DFT results

6-cation-layer free-standing (100) slab of α-PbO<sub>2</sub>-structured GeO<sub>2</sub> (Pbcn), indexed on a 4.3 × 5.3 × 4.8 Å cell, with 1 H2O taken up on each face per 25 Å² cell by r2SCAN+rVV10 (remark: not checked against measurements; sensitive to the arrangement of H; the k-mesh can miss a band edge) -> IP (average of both sides) 7.98 eV, EA (average of both surfaces) 4.97 eV, computed bandgap (counting any surface states) 3.02 eV
a free-standing (011) film of 12 cation layers cut from polar orthorhombic (Pca21) HfO2, polar axis c, bare by r2SCAN+rVV10 (remark: not checked against measurements; it may have no barrier to the lower form; only metastable; the k-mesh can miss a band edge) -> ionisation energy of the positively polarised face 2.80 eV, electron affinity (EA) on the face with negative polarisation charge 5.26 eV, computed bandgap (counting any surface states) 1.06 eV
a free-standing (001) film of 6 cation layers cut from monoclinic (P21/c) HfO2, 2×1 cell, bare, doped with 2 Sm for Hf and 1 O vacancy per 53 Å² cell, dopants in the outermost cation layer by one-shot HSE06 on r2SCAN+rVV10 orbitals and geometries (remark: not checked against measurements; includes a lasting rearrangement of the host; the k-mesh can miss a band edge; 4f levels left out) -> vacuum level on the side nearer the dopants minus the valence band edge energy 6.78 eV, ionisation energy of the far face 8.16 eV, electron affinity (E<sub>vac</sub> − E<sub>C</sub>), near-dopant face 1.80 eV, χ (surface far from the dopants) 3.18 eV, computed bandgap (counting any surface states) 4.98 eV
a free-standing (101) film of 6 cation layers cut from tetragonal (P42/nmc) HfO2, indexed on a 3.6 × 3.6 × 5.2 Å cell, with 2 H2O taken up on each face, doped with 1 Ti for Hf per 45 Å² cell, dopants in the second cation layer at the face with the lower vacuum level before doping by r2SCAN+rVV10 (remark: not checked against measurements; the doped film is only metastable; sensitive to the arrangement of H; the k-mesh can miss a band edge) -> IE on the side of the slab with the higher vacuum level before doping 6.93 eV, ionisation energy at the face with the lower vacuum level before doping 6.37 eV, χ at the face whose vacuum level was higher before doping 3.90 eV, χ, face with the lower vacuum level pre-doping 3.35 eV, computed bandgap (counting any surface states) 3.02 eV
isolated slab with 6 metal-atom layers built from bulk ferroelectric Pca21 Hf<sub>0.5</sub>Zr<sub>0.5</sub>O<sub>2</sub> in the (100) orientation, polar axis c, Hf and Zr in alternate planes, 1×2 cell, bare, doped with 2 Sm for Hf and 1 O vacancy per 51 Å² cell, dopants in the middle layers by one-shot HSE06 on r2SCAN+rVV10 orbitals and geometries (remark: not checked against measurements; the doped film is only metastable; the k-mesh can miss a band edge; 4f levels left out) -> IE on the side of the slab with the higher vacuum level before doping 8.15 eV, ionisation energy at the face with the lower vacuum level before doping 8.42 eV, χ at the face whose vacuum level was higher before doping 3.07 eV, χ, face with the lower vacuum level pre-doping 3.33 eV, computed bandgap (counting any surface states) 5.09 eV
freestanding (111)-oriented monoclinic HfO<sub>2</sub> (P21/c) thin film with a thickness of 6 cation layers, bare, doped with 2 La for Hf and 1 O vacancy per 49 Å² cell, dopants in the second cation layer by r2SCAN+rVV10 (remark: not checked against measurements; the k-mesh can miss a band edge) -> vacuum level on the side nearer the dopants minus the valence band edge energy 6.29 eV, ionisation energy of the far face 7.18 eV, electron affinity (E<sub>vac</sub> − E<sub>C</sub>), near-dopant face 2.48 eV, χ (surface far from the dopants) 3.37 eV, computed bandgap (counting any surface states) 3.81 eV
isolated slab with 6 metal-atom layers built from bulk ferroelectric Pca21 Hf<sub>0.5</sub>Zr<sub>0.5</sub>O<sub>2</sub> in the (100) orientation, polar axis c, Hf and Zr in alternate planes, 1×2 cell, bare, doped with 1 Ba for Hf and 1 O vacancy per 51 Å² cell, dopants in the second cation layer at the face with the lower vacuum level before doping by one-shot HSE06 on r2SCAN+rVV10 orbitals and geometries (remark: not checked against measurements; includes a lasting rearrangement of the host; the k-mesh can miss a band edge) -> IE on the side of the slab with the higher vacuum level before doping 8.36 eV, ionisation energy at the face with the lower vacuum level before doping 7.84 eV, χ at the face whose vacuum level was higher before doping 3.14 eV, χ, face with the lower vacuum level pre-doping 2.63 eV, computed bandgap (counting any surface states) 5.21 eV
isolated slab with 6 metal-atom layers built from bulk ferroelectric Pca21 ZrO<sub>2</sub> in the (010) orientation, polar axis c, with 2 HF taken up on each face per 27 Å² cell by one-shot HSE06 on r2SCAN+rVV10 orbitals and geometries (remark: not checked against measurements; sensitive to the arrangement of H; the k-mesh can miss a band edge) -> IP (average of both sides) 8.72 eV, EA (average of both surfaces) 2.98 eV
free-standing La<sub>2</sub>O<sub>3</sub> (0001) thin film of 6 cation layers (hexagonal, P-3m1), indexed on a 3.9 × 3.9 × 6.1 Å cell, 2×2 cell, bare, doped with 1 Sc for La per 53 Å² cell, dopants in the middle layers by r2SCAN+rVV10 (remark: not checked against measurements; the k-mesh can miss a band edge) -> ionization energy of the surface with the higher vacuum level 5.74 eV, depth of the valence band maximum below the lower of the two surface vacuum levels 5.27 eV, EA (higher-vacuum-level surface) 1.69 eV, χ (surface with lower E<sub>vac</sub>) 1.22 eV, computed bandgap (counting any surface states) 4.05 eV
a free-standing (101) film of 6 cation layers cut from tetragonal (P42/nmc) HfO2, indexed on a 3.6 × 3.6 × 5.2 Å cell, with 2 H2O taken up on each face, doped with 1 Al for Hf and 1 interstitial H per 45 Å² cell, dopants in the middle layers by one-shot HSE06 on r2SCAN+rVV10 orbitals and geometries (remark: not checked against measurements; the doped film is only metastable; sensitive to the arrangement of H; the k-mesh can miss a band edge) -> IE on the side of the slab with the higher vacuum level before doping 7.64 eV, ionisation energy at the face with the lower vacuum level before doping 7.35 eV, χ at the face whose vacuum level was higher before doping 1.75 eV, χ, face with the lower vacuum level pre-doping 1.47 eV, computed bandgap (counting any surface states) 5.88 eV
freestanding GaN thin film with (0001) orientation and 7 cation layers derived from the wurtzite structure (P63mc), 2×2 cell, with 3 × (OH⁻ added on the positive face and H⁺ added on the negative face), doped with 1 Al for Ga per 35 Å² cell, dopants in the outermost cation layer at the polarization's positive face by r2SCAN+rVV10 (remark: not checked against measurements; sensitive to the arrangement of H; the k-mesh can miss a band edge) -> ionisation energy of the positively polarised face 5.09 eV, ionisation potential at the negatively polarised face 4.19 eV, χ (P⁺ surface) 2.83 eV, electron affinity (EA) on the face with negative polarisation charge 1.93 eV, computed bandgap (counting any surface states) 2.26 eV
freestanding GaN thin film with (0001) orientation and 6 cation layers derived from the wurtzite structure (P63mc), 2×2 cell, with 3 × (OH⁻ added on the positive face and H⁺ added on the negative face) per 35 Å² cell by one-shot HSE06 on r2SCAN+rVV10 orbitals and geometries (remark: this method missed its lab check; sensitive to the arrangement of H; the k-mesh can miss a band edge) -> ionization energy (IE) from the bulk VBM at the face with positive polarization charge 5.68 eV
freestanding AlN thin film with (10-10) orientation and 6 cation layers derived from the wurtzite structure (P63mc), 3×2 cell, bare, doped with 1 In for Al per 92 Å² cell, dopants in the outermost cation layer by r2SCAN+rVV10 (remark: not checked against measurements; the k-mesh can miss a band edge) -> vacuum level on the side nearer the dopants minus the valence band edge energy 5.68 eV, ionisation energy of the far face 5.85 eV, electron affinity (E<sub>vac</sub> − E<sub>C</sub>), near-dopant face 3.52 eV, χ (surface far from the dopants) 3.68 eV, computed bandgap (counting any surface states) 2.17 eV
free-standing La<sub>2</sub>O<sub>3</sub> (0001) thin film of 6 cation layers (hexagonal, P-3m1), indexed on a 3.9 × 3.9 × 6.1 Å cell, 2×2 cell, bare, doped with 1 Al for La per 53 Å² cell, dopants in the middle layers by one-shot HSE06 on r2SCAN+rVV10 orbitals and geometries (remark: not checked against measurements; the k-mesh can miss a band edge) -> ionization energy of the surface with the higher vacuum level 6.37 eV, depth of the valence band maximum below the lower of the two surface vacuum levels 5.81 eV, EA (higher-vacuum-level surface) 1.47 eV, χ (surface with lower E<sub>vac</sub>) 0.91 eV, computed bandgap (counting any surface states) 4.90 eV
a free-standing (111) film of 6 cation layers cut from cubic (fluorite, Fm-3m) CeO2, 1×2 cell, bare, doped with 2 Y for Ce and 1 O vacancy per 102 Å² cell, dopants in the second cation layer by r2SCAN+rVV10 (remark: not checked against measurements; the k-mesh can miss a band edge) -> vacuum level on the side nearer the dopants minus the valence band edge energy 6.21 eV, ionisation energy of the far face 6.63 eV, electron affinity (E<sub>vac</sub> − E<sub>C</sub>), near-dopant face 4.22 eV, χ (surface far from the dopants) 4.64 eV, computed bandgap (counting any surface states) 1.99 eV
isolated slab with 6 metal-atom layers built from bulk ferroelectric Pca21 HfO<sub>2</sub> in the (100) orientation, polar axis c, 1×2 cell, bare, doped with 2 In for Hf and 1 O vacancy per 51 Å² cell, dopants in the second cation layer by one-shot HSE06 on r2SCAN+rVV10 orbitals and geometries (remark: not checked against measurements; the k-mesh can miss a band edge) -> vacuum level on the side nearer the dopants minus the valence band edge energy 8.08 eV, ionisation energy of the far face 8.44 eV, electron affinity (E<sub>vac</sub> − E<sub>C</sub>), near-dopant face 3.65 eV, χ (surface far from the dopants) 4.02 eV, computed bandgap (counting any surface states) 4.43 eV
freestanding (-111)-oriented monoclinic ZrO<sub>2</sub> (P21/c) thin film with a thickness of 6 cation layers, bare, doped with 1 Ta for Zr and 1 N for O per 44 Å² cell, dopants in the outermost cation layer by r2SCAN+rVV10 (remark: not checked against measurements; the k-mesh can miss a band edge) -> vacuum level on the side nearer the dopants minus the valence band edge energy 6.64 eV, ionisation energy of the far face 6.84 eV, electron affinity (E<sub>vac</sub> − E<sub>C</sub>), near-dopant face 2.80 eV, χ (surface far from the dopants) 3.00 eV, computed bandgap (counting any surface states) 3.84 eV
free-standing TiO<sub>2</sub>(110) thin film (rutile, P42/mnm, 6 cation layers), 2×1 cell, bare, doped with 1 Ta for Ti and 1 N for O per 38 Å² cell, dopants in the outermost cation layer by r2SCAN+rVV10 (remark: not checked against measurements; the k-mesh can miss a band edge) -> vacuum level on the side nearer the dopants minus the valence band edge energy 7.15 eV, ionisation energy of the far face 7.43 eV, electron affinity (E<sub>vac</sub> − E<sub>C</sub>), near-dopant face 5.00 eV, χ (surface far from the dopants) 5.28 eV, computed bandgap (counting any surface states) 2.15 eV
I41/amd TiO<sub>2</sub> (anatase) as a freestanding (101) slab 6 cation layers thick, 2×1 cell, bare, doped with 1 Y for Ti and 1 interstitial H per 39 Å² cell, dopants in the outermost cation layer by r2SCAN+rVV10 (remark: not checked against measurements; the k-mesh can miss a band edge) -> vacuum level on the side nearer the dopants minus the valence band edge energy 6.17 eV, ionisation energy of the far face 7.67 eV, electron affinity (E<sub>vac</sub> − E<sub>C</sub>), near-dopant face 3.56 eV, χ (surface far from the dopants) 5.07 eV, computed bandgap (counting any surface states) 2.61 eV
freestanding (-111)-oriented monoclinic ZrO<sub>2</sub> (P21/c) thin film with a thickness of 6 cation layers, bare, doped with 1 La for Zr and 1 F for O per 44 Å² cell, dopants in the second cation layer by one-shot HSE06 on r2SCAN+rVV10 orbitals and geometries (remark: not checked against measurements; the k-mesh can miss a band edge) -> vacuum level on the side nearer the dopants minus the valence band edge energy 7.78 eV, ionisation energy of the far face 7.28 eV, electron affinity (E<sub>vac</sub> − E<sub>C</sub>), near-dopant face 2.96 eV, χ (surface far from the dopants) 2.46 eV, computed bandgap (counting any surface states) 4.82 eV
isolated slab with 8 metal-atom layers built from bulk ferroelectric Pca21 Hf<sub>0.5</sub>Zr<sub>0.5</sub>O<sub>2</sub> in the (011) orientation, polar axis c, Hf and Zr in alternate planes, with 3 HCl taken up on each face per 37 Å² cell by one-shot HSE06 on r2SCAN+rVV10 orbitals and geometries (remark: this method missed its lab check; it may have no barrier to the lower form; some molecules are loosely bound and turn easily; sensitive to the arrangement of H; only metastable; the k-mesh can miss a band edge) -> IP (bulk VBM, P⁻ surface) 9.20 eV
free-standing La<sub>2</sub>O<sub>3</sub> (0001) thin film of 4 cation layers (hexagonal, P-3m1), indexed on a 3.9 × 3.9 × 6.1 Å cell, 2×2 cell, with 3 × (O replaced by NH) on each face per 53 Å² cell by r2SCAN+rVV10 (remark: the same calculation in HSE06 missed its lab check; sensitive to the arrangement of H; the k-mesh can miss a band edge) -> ionization energy from the bulk VBM averaged over both surfaces 5.46 eV
freestanding (001)-oriented monoclinic ZrO<sub>2</sub> (P21/c) thin film with a thickness of 6 cation layers, 2×1 cell, bare, doped with 2 Al for Zr and 1 O vacancy per 54 Å² cell, dopants in the middle layers by one-shot HSE06 on r2SCAN+rVV10 orbitals and geometries (remark: not checked against measurements; the doped film is only metastable; the k-mesh can miss a band edge) -> IP (average of both sides) 8.96 eV, EA (average of both surfaces) 3.43 eV, computed bandgap (counting any surface states) 5.53 eV
isolated slab with 6 metal-atom layers built from bulk P42/nmc Hf<sub>0.5</sub>Zr<sub>0.5</sub>O<sub>2</sub> in the (101) orientation, indexed on a 3.6 × 3.6 × 5.2 Å cell, Hf and Zr in alternate planes, with 2 H2O taken up on each face, doped with 2 Gd for Hf and 1 O vacancy per 45 Å² cell, dopants in the second cation layer at the face with the higher vacuum level before doping by r2SCAN+rVV10 (remark: not checked against measurements; includes a lasting rearrangement of the host; includes a move of the O vacancy to the surface; sensitive to the arrangement of H; the k-mesh can miss a band edge; 4f levels left out) -> IE on the side of the slab with the higher vacuum level before doping 5.46 eV, ionisation energy at the face with the lower vacuum level before doping 6.91 eV, χ at the face whose vacuum level was higher before doping 1.36 eV, χ, face with the lower vacuum level pre-doping 2.80 eV, computed bandgap (counting any surface states) 4.10 eV